First-principles data

full-Heusler ScNi2In | r2SCAN+SOC + Boltzmann transport (remark: the same calculation in r2SCAN missed its lab check) | λ_mfp at 295 K, from ρλ/ρ_e-ph: 6.20 nm | current-weighted mean electron scattering length λ_mfp at 295 K: 6.85 nm
Li2AgAl (F-43m) | RPBE + Boltzmann transport (remark: the same calculation in r2SCAN missed its lab check) | λ_mfp at 295 K, from ρλ/ρ_e-ph: 12.4 nm | current-weighted mean electron scattering length λ_mfp at 295 K: 12.9 nm
Pd5ZnP (P4/mmm) | RPBE + Boltzmann transport (remark: the same calculation in r2SCAN missed its lab check) | a-axis electron mean free path at 295 K, ρλ/ρ_ph: 12.0 nm | EMFP at 295 K, ∥ c (ρλ product / phonon-limited resistivity): 10.3 nm | current-weighted electron MFP along a at 295 K: 13.2 nm | λ_e along c (current-weighted, T = 295 K): 11.1 nm